Computed values

Ca2LaCo4Ga2 [C2/m, No. 12] by r2SCAN + spin-orbit coupling => magnetic anisotropy constant 0.30 MJ/m³, magnetic anisotropy energy 0.081 meV per magnetic atom, magnetic anisotropy field 2.3 T, magnetic hardness parameter 1.91, bound on the energy product 20 kJ/m³
Sr2Ag3AuAl4 [P-4m2, No. 115] by r2SCAN => quadrupole coupling size (Au) 38.2 MHz, highest NQR line (Au) 19.1 MHz
NaHgAs [Fddd, No. 70] by r2SCAN+rVV10 => field gradient Vzz (Hg) -72.7 ×10²¹ V/m², field gradient's asymmetry (Hg) 0.25
Ca3La4Co2 [C2/m, No. 12] by r2SCAN => volume 35.7 Å³/atom
CrAl2 [Pnma, No. 62] by r2SCAN + spin-orbit coupling => orbital moments (spins along a, Cr) -0.009 μB, orbital moments (spins along b, Cr) -0.010 μB
K5AgO2S [P4/mmm, No. 123], F substitutional on O, in the growth that favours it most by r2SCAN+rVV10 with HSE06 band edges => formation energy with Fermi level in mid gap 1.39 eV
Mo2CrFe3 [R-3m] by r2SCAN + spin-orbit coupling => magnetic anisotropy constant -1.34 MJ/m³, magnetic anisotropy energy -0.16 meV per magnetic atom
K2MgMo2O8·2H2O [P-1, No. 2], at 300 K by r2SCAN => four phonon percent of heat carrying phonons scattering 11, tunnelling percent of conductivity 18
Pd8AuSi2 [P1, No. 1] by r2SCAN => field gradient Vzz (Au) 9.63 ×10²¹ V/m², field gradient's asymmetry (Au) 0.30, quadrupole coupling size (Au) 127 MHz, highest NQR line (Au) 64.7 MHz
CaMg4Au [Pmma, No. 51], Mössbauer hyperfine parameters of 197Au by r2SCAN => quadrupole splitting (Au) -0.56 mm/s, field gradient Vzz (Au) -5.01 ×10²¹ V/m², field gradient's asymmetry (Au) 0.60
As2TeSe2 [C2/m, No. 12], F substitutional on Te by HSE06 => transition level above valence band (+1/-1) 0.78 eV, transition level below conduction band (+1/-1) 0.22 eV
Ba2Sr3In2 [C2/m] by r2SCAN => field gradient Vzz (Ba) 3.68 ×10²¹ V/m², field gradient's asymmetry (Ba) 0.18, quadrupole coupling size (Ba) 21.0 MHz, highest NQR line (Ba) 10.6 MHz, field gradient Vzz (In) -8.18 ×10²¹ V/m², field gradient's asymmetry (In) 0.92
BaZrSi3O9 [P-6c2, No. 188], neutral vacancy on the Si sublattice, Si-rich by r2SCAN => defect formation energy 13.15 eV
BaTi5O11 [P21/c, No. 14], neutral vacancy on the Ti sublattice, site 4e at 0.29 0.66 0.05, Ti-rich by r2SCAN => defect formation energy 12.33 eV
Sr2FeO3F [P4/nmm, No. 129] by r2SCAN + spin-orbit coupling => orbital moments (spins along c, Fe) 0.017 μB, orbital moments (spins along [110], Fe) 0.018 μB
Ba3(BO3)As [P63/mmc, No. 194], C substitutional on As by r2SCAN with HSE06 band edges => zero phonon line (electron capture at charge 0) 0.93 eV, relaxation energy (electron capture at charge 0) 0.52 eV, mean phonon energy (electron capture at charge 0) 26 meV, lower bound on the Huang Rhys factor (electron capture at charge 0) 20.1, classical barrier to nonradiative capture (electron capture at charge 0) 0.08 eV, emission peak if radiative (electron capture at charge 0) 0.41 eV
h-BN [P63/mmc, No. 194], Ru substitutional on B by r2SCAN+rVV10 with HSE06 band edges => transition level below conduction band (-2/-3) 0.03 eV
Ca5TaN4F2 [Amm2, No. 38] by r2SCAN => distance to the next valence band of its spin 2.08 eV
Ba8IrPd3 [C222, No. 21] by r2SCAN => field gradient Vzz (Ir) 2.32 ×10²¹ V/m², field gradient's asymmetry (Ir) 0.15, quadrupole coupling size (Ir) 45.8 MHz, highest NQR line (Ir) 23.0 MHz
Nb6InSb [Pm-3, No. 200] by r2SCAN => permittivity at 633 nm (ε1) 0.77
CaHfIr2 [P4/mmm, No. 123], Mössbauer hyperfine parameters of 193Ir by r2SCAN => quadrupole splitting (Ir) 1.64 mm/s, field gradient Vzz (Ir) 10.6 ×10²¹ V/m², field gradient's asymmetry (Ir) 0.00
W2SeS3 [P-6m2, No. 187], holes by HSE06 + spin-orbit coupling => highest power factor over relaxation time (300 K) 2.1 ×10¹⁰ W/(m K² s), highest power factor over relaxation time (600 K) 6.7 ×10¹⁰ W/(m K² s), highest power factor over relaxation time (900 K) 15 ×10¹⁰ W/(m K² s)
M-YTaO4 [C2/c], W on Ta's site, in the growth that favours it most by r2SCAN with HSE06 band edges (remark: further charges may be stable) => formation energy with Fermi level in mid gap -0.72 eV
MgP2 [P43212, No. 96], CB electrons by HSE06 + spin-orbit coupling => Seebeck coefficient at 900 K (doping 1e+18 per cm³) -651 μV/K, Seebeck coefficient at 900 K (doping 1e+19 per cm³) -453 μV/K, Seebeck coefficient at 900 K (doping 1e+20 per cm³) -258 μV/K, Seebeck coefficient at 900 K (doping 1e+21 per cm³) -100 μV/K